Zr2MoFe3 (space group R-3m), Y substituting for Zr, 1 in 12 by N12 (remark: doubtful: it includes the strain energy of another functional's geometry) -> substitution energy 0.79 eV
Al₃Ga₃Nb₂ (space group P4̄m2, no. 115), substitutional zirconium on the niobium site (Zr_Nb), 1 in 8 by PET-MAD-S 1.6 (machine-learned potential) -> substitution energy -0.31 eV
NiZr₂LaN₄ (space group Cmcm, no. 63), substitutional zinc on the nickel site (Zn_Ni), 1 in 4 by SOGGA (remark: doubtful: it includes the strain energy of another functional's geometry) -> substitution energy 0.16 eV
TiSn₂O₄ (space group P4₂/mbc, no. 135), substitutional platinum on the tin site (Pt_Sn), 1 in 8 by r2SCAN -> substitution energy 4.23 eV
Al₂Ru (space group Fddd, no. 70), substitutional silver on the aluminum site (Ag_Al), 1 in 16 by SevenNet-0 (machine-learned potential) -> substitution energy 1.40 eV
Zr₆CI₁₂ (space group R3̄, no. 148), substitutional tellurium on the iodine site (Te_I) (3-fold site), 1 in 24 by HSE06 (remark: doubtful: it includes the strain energy of another functional's geometry) -> substitution energy 0.39 eV
ZnHgSe₂ (space group I4̄2d, no. 122), substitutional indium on the mercury site (In_Hg), 1 in 10 by PBEsol -> substitution energy -0.09 eV
NaAlPO4F (space group C2/c), Ge substituting for P, 1 in 4 by r2SCAN -> substitution energy 5.39 eV
cooperite (PtS), substitutional molybdenum on the platinum site (Mo_Pt), 1 in 16 by r²SCAN+rVV10 (remark: doubtful: the cell's symmetry or starting geometry may have kept it from a lower structure) -> substitution energy 2.36 eV
AgPt₉Mg₂ (space group P4/mmm, no. 123), substitutional tin on the magnesium site (Sn_Mg), 1 in 8 by HSE06 -> substitution energy 0.73 eV
NbAs₂ (space group C2/m, no. 12), substitutional tungsten on the niobium site (W_Nb), 1 in 16 by HSE06 (remark: doubtful: it includes the strain energy of another functional's geometry) -> substitution energy 1.55 eV
stannite SnCoCu₂Se₄, substitutional germanium on the tin site (Ge_Sn), 1 in 4 by HSE06 -> substitution energy 0.33 eV
double perovskite ScBa₂SbO₆, substitutional germanium on the antimony site (Ge_Sb), 1 in 4 by r²SCAN+rVV10 (remark: doubtful: it includes the strain energy of another functional's geometry) -> substitution energy 2.04 eV
CdMgRb₂F₆ (space group P4/mmm, no. 123), substitutional chlorine on the fluorine site (Cl_F) (next to 2 Cd), 1 in 18 by r2SCAN -> substitution energy 2.59 eV
Mn₃Cr₃Te₈ (space group R3̄m, no. 166), substitutional magnesium on the manganese site (Mg_Mn) (6-fold site), 1 in 6 by optPBE-vdW (remark: doubtful: it includes the strain energy of another functional's geometry) -> substitution energy -1.41 eV
Ga₇BAs₄Sb₄ (space group Amm2, no. 38), substitutional sulfur on the arsenic site (S_As) (site 1 of 3), 1 in 8 by r2SCAN -> substitution energy 0.39 eV